With DFT-PBE, we obtain for YPt2Si [Pnma] a crystal density of 11.89 g cm⁻³, an energy above the convex hull of competing phases of -11 meV atom⁻¹, an energy of cohesion of 6.12 eV per atom and a N(EF) of 0.41 per eV per atom.

Calculations on MoCrP2 [No. 187] with DFT (r2SCAN) yield a crystal density of 6.18 g cm⁻³, an energy above the convex hull of competing phases of 94 meV atom⁻¹, an energy of cohesion of 4.52 eV per atom and a N(EF) of 0.32 per eV per atom.

Calculations on Ti2ZnAl5 [No. 139] with DFT (r2SCAN) yield a crystal density of 4.03 g cm⁻³, an energy above the convex hull of competing phases of 11 meV atom⁻¹, an energy of cohesion of 4.02 eV per atom and a N(EF) of 0.35 per eV per atom.

Calculations on KLiHgS2 [No. 156] with r2SCAN+rVV10 yield a crystal density of 4.48 g cm⁻³, an energy above the convex hull of competing phases of 12 meV atom⁻¹ and an energy of cohesion of 2.90 eV per atom.

With r2SCAN+rVV10, we obtain for NaAlS2 [No. 166] a crystal density of 2.68 g cm⁻³, an energy above the convex hull of competing phases of 17 meV atom⁻¹ and an energy of cohesion of 4.15 eV per atom.

Calculations on Cs2TiOF4 [No. 129] with r2SCAN+rVV10 yield a crystal density of 3.99 g cm⁻³, an energy above the convex hull of competing phases of 6 meV atom⁻¹ and an energy of cohesion of 5.01 eV per atom.

Calculations on lithium metagermanate [No. 33] with DFT (r2SCAN) yield a crystal density of 3.54 g cm⁻³, an energy above the convex hull of competing phases of 18 meV atom⁻¹ and an energy of cohesion of 4.71 eV per atom. When Li2GeO3 (Cmc21) is measured, the density is 3.5 g/cm³ (single crystal, 293 K, ultrasonic velocity).

With DFT-PBE, we obtain for YScPt [Pnma] a crystal density of 8.01 g cm⁻³, an energy above the convex hull of competing phases of -35 meV atom⁻¹, an energy of cohesion of 5.61 eV per atom and a N(EF) of 1.02 per eV per atom.

With DFT (r2SCAN), we obtain for K3Cu3P2 [R-3m] a crystal density of 3.32 g cm⁻³, an energy above the convex hull of competing phases of -48 meV atom⁻¹ and an energy of cohesion of 3.04 eV per atom.

Calculations on KGaSbH [P3m1] with DFT (r2SCAN) yield a crystal density of 3.91 g cm⁻³, an energy above the convex hull of competing phases of -41 meV atom⁻¹ and an energy of cohesion of 2.58 eV per atom.

Calculations on Lu4PbC2Sb [No. 187] with r2SCAN+rVV10 yield a crystal density of 10.75 g cm⁻³, an energy above the convex hull of competing phases of 13 meV atom⁻¹, an energy of cohesion of 5.75 eV per atom and a N(EF) of 0.31 per eV per atom.

Calculations on PdBr2F [No. 71] with optB86b-vdW yield a crystal density of 5.45 g cm⁻³, an energy above the convex hull of competing phases of -17 meV atom⁻¹ and a N(EF) of 0.36 per eV per atom.

With r2SCAN+rVV10, we obtain for BaPb2 [No. 164] a crystal density of 8.23 g cm⁻³, an energy above the convex hull of competing phases of -20 meV atom⁻¹, an energy of cohesion of 3.45 eV per atom and a N(EF) of 0.02 per eV per atom.

Calculations on CaAlB4 [No. 191] with DFT (r2SCAN) yield a crystal density of 3.05 g cm⁻³, an energy above the convex hull of competing phases of 231 meV atom⁻¹, an energy of cohesion of 5.27 eV per atom and a N(EF) of 0.14 per eV per atom.

With DFT (r2SCAN), we obtain for hexagonal monocalcium aluminate a crystal density of 2.94 g cm⁻³, an energy above the convex hull of competing phases of 20 meV atom⁻¹ and an energy of cohesion of 6.25 eV per atom. Measurements on CaAl2O4 (phase not stated) find a density of 2.981 g/cm³ (298 K, monoclinic).

Calculations on KIn2F7 [No. 65] with DFT (r2SCAN) yield a crystal density of 4.45 g cm⁻³, an energy above the convex hull of competing phases of -9 meV atom⁻¹ and an energy of cohesion of 4.08 eV per atom. When KIn2F7 (P21/m) is measured, the density is 4.58 g/cm³ (single crystal, measured density).

With r2SCAN+rVV10, we obtain for BaGeP2S6 [No. 7] a crystal density of 3.15 g cm⁻³, an energy above the convex hull of competing phases of 17 meV atom⁻¹ and an energy of cohesion of 4.02 eV per atom.

Calculations on BiTaOF6 [No. 4] with DFT (r2SCAN) yield a crystal density of 6.09 g cm⁻³, an energy above the convex hull of competing phases of 35 meV atom⁻¹ and an energy of cohesion of 5.06 eV per atom.

With r2SCAN+rVV10, we obtain for LiTlS [No. 129] a crystal density of 6.30 g cm⁻³, an energy above the convex hull of competing phases of 34 meV atom⁻¹ and an energy of cohesion of 3.28 eV per atom.

Calculations on monoclinic nickel diphosphide [No. 15] with DFT (r2SCAN) yield a crystal density of 4.55 g cm⁻³, an energy above the convex hull of competing phases of 20 meV atom⁻¹ and an energy of cohesion of 4.22 eV per atom. In experiments on it, the density is 4.62 g/cm³.

With r2SCAN+rVV10, we obtain for gallium arsenide a crystal density of 5.34 g cm⁻³ and an energy of cohesion of 3.49 eV per atom. As measured, it has a density of 5.317 g/cm³ (zinc-blende, X-ray density from lattice constant) and a cohesive energy of 3.17 eV per atom (enthalpy of atomisation).

Calculations on In2O2(C4O4) [No. 12] with r2SCAN+rVV10 yield a crystal density of 4.29 g cm⁻³, an energy above the convex hull of competing phases of 365 meV atom⁻¹ and an energy of cohesion of 5.39 eV per atom.

Calculations on LiPtGe [No. 194] with DFT (r2SCAN) yield a crystal density of 10.30 g cm⁻³, an energy of cohesion of 4.34 eV per atom and a N(EF) of 0.305 per eV per atom.

With DFT (r2SCAN), we obtain for Y2C2HCl [Cm] a crystal density of 4.02 g cm⁻³, an energy above the convex hull of competing phases of 76 meV atom⁻¹, an energy of cohesion of 5.50 eV per atom and a N(EF) of 0.31 per eV per atom.